Simulation summary

formula & space group & system & theory & remark & result \\
\hline
Zr2As3PS12 & Pm & - & DFT-PBE & - & harmonic mean of the directional hole effective masses 0.899 mₑ; VRH shear modulus G 7.90 GPa; Hill-averaged Young's modulus 20.17 GPa; highest Γ-point phonon frequency of the simulation cell 606.8 cm^-1; mixing enthalpy with respect to P42/m ZrP2S6 and P42/m ZrAs2S6 0.611 meV per atom; isotropic Poisson ratio (VRH) 0.277 \\
tetragonal AgI & I-4m2, #119 & Li_i⁰, under +3% of biaxial strain in the (001) plane, 32-atom cell & DFT-HSE06 & doubtful & cell spin magnetic moment 0.999 μB; maximum spin magnetic moment on a single atom 0.141 μB \\
monoclinic CoNiSi4 & C2/m, #12 & (001) surface plane, 12.9 Å film & DFT-PBEsol & - & surface energy 2.02 J m⁻² \\
alpha-O2Pb & Pbcn, #60 & (100) surface plane, 7.6 Å film & DFT-PBEsol & - & average nearest-neighbor distance 2.113 Å; film thickness measured between the outermost atomic centers 7.290 Å; minimum nearest-neighbour distance 2.073 Å \\
monoclinic Co4Si4TiV2Zr & Pm, #6 & - & DFT-PBE & - & enthalpy of formation -0.69 eV/atom \\
trigonal HfSSe & P3m1, #156 & - & HSE06@PBE & - & computed band gap 1.34 eV \\
Cl2HfN2Zr & - & Ti_Zr in a sheet, 1 in 4 & DFT-PBEsol & doubtful & ionization potential (IP) 6.81 eV \\
zincblende AlP & F-43m, #216 & (110) surface plane, 11.7 Å film & DFT-PBE & - & average nearest-neighbor distance 2.356 Å; film thickness measured between the outermost atomic centers 10.10 Å; minimum nearest-neighbour distance 2.332 Å \\
VPtSe2Te2 & Cm & - & PBE+D3(BJ) & - & cell parameter a 12.89 Å; b 3.716 Å; c-axis lattice parameter 6.188 Å; calculated density 8.384 g/cm³; average nearest-neighbor distance 2.516 Å; angle between the a and c axes of the conventional cell 118.3 ° \\
orthorhombic CoMnP2 & Pmn21, #31 & (010) surface plane, 5.1 Å film & DFT-PBEsol & doubtful & average nearest-neighbor distance 2.203 Å; film thickness measured between the outermost atomic centers 4.311 Å; minimum nearest-neighbour distance 2.196 Å \\
cubic HfOS & P213, #198 & (001) surface plane, 11.3 Å film & DFT-PBEsol & - & average nearest-neighbor distance 2.164 Å; film thickness measured between the outermost atomic centers 9.773 Å; minimum nearest-neighbour distance 1.898 Å \\
trigonal CNNbTa & P3m1, #156 & (11-20) surface plane, 9.0 Å film & PET-OMAD-S (machine-learned potential) & - & surface energy 3.19 J m⁻² \\
trigonal PtSeTe & P3m1, #156 & P_Se, 1 in 9 & PET-MAD-S 1.6 (machine-learned potential) & - & energy of substitution 0.55 eV \\
GaAl2PAs2 & P3m1 & (11-20) surface, 5.9 Å film & DFT-PBEsol & - & average nearest-neighbor distance 2.394 Å; film thickness measured between the outermost atomic centers 4.518 Å; minimum nearest-neighbour distance 2.325 Å \\
tetragonal CuH2Li & I-42d, #122 & (110) surface plane, 6.0 Å film & PBE+D3(BJ) & - & electron affinity 2.60 eV \\
monoclinic HfS4Zr & P21/m, #11 & - & HSE06@PBE & - & computed band gap 1.64 eV \\
ScAlN2 & P3m1 & - & DFT-PBEsol & - & average volume per atom 12.3 Å3/atom \\
orthorhombic C2Hf2N3Nb2Ti & Imm2, #44 & - & PET-OMat-S (machine-learned potential) & - & K_0 256 GPa \\
tetragonal As2FeRbZr & I-4m2, #119 & - & WC & doubtful: it includes the strain energy of another functional's geometry & enthalpy of formation -0.55 eV/atom \\
orthorhombic Al4NbNi2Ti & Pmm2, #25 & - & RPBE & - & N(E) within ~0.4 eV of E_F 0.791 states/eV per atom \\
monoclinic GeSi3Ti2 & C2, #5 & (100) surface plane, 8.5 Å film & optB88-vdW & - & workfunction 4.51 eV \\
HfNbS4 & - & V_Hf⁰ in a sheet, under +1% of biaxial strain in its plane, 36-atom cell, from the pure elements & DFT-PBEsol & - & E_f 5.59 eV \\
TaWN2 & P-6m2 & (11-20) surface, 7.2 Å film & DFT-PBEsol & - & surface energy 2.49 J m⁻² \\
tetragonal AgBaGeLiSe4 & I-4, #82 & - & DFT-PBE & - & m_e* 0.41 mₑ \\